Calculations on TiVC2 (P4/mmm) with RPA@r²SCAN yield a ΔH_mix relative to TiC (Fm-3m) and VC (Fm-3m) of 2.818 meV/atom.